Simulation summary

the reactant complex of the gas-phase protolysis In(CH3)(OH)2 + H2O → In(OH)3 + CH4, singlet / ωB97X-D3(BJ) / interatomic distance R(In-C) for the bond cleaved during the reaction 2.12 Å / In-C Mayer bond order (bond broken by the reaction) 1.09 / interatomic distance R(H-O) for the bond cleaved during the reaction 0.98 Å / H-O Mayer bond order (bond broken by the reaction) 0.92 / d(In–O) for the bond formed by the reaction 2.35 Å / Mayer bond order for the indium–oxygen bond established in the course of the reaction 0.37
the reactant complex of the gas-phase ligand exchange In(C2H5)(CH3)2 + Zn(C2H5)2 → In(C2H5)2(CH3) + Zn(C2H5)(CH3), singlet / ωB97X-D3(BJ) / interatomic distance R(In-C) for the bond cleaved during the reaction 2.17 Å / In-C Mayer bond order (bond broken by the reaction) 1.00 / interatomic distance R(Zn-C) for the bond cleaved during the reaction 1.99 Å / Zn-C Mayer bond order (bond broken by the reaction) 0.92 / d(In–C) for the bond formed by the reaction 2.80 Å / Mayer bond order for the indium–carbon bond established in the course of the reaction 0.08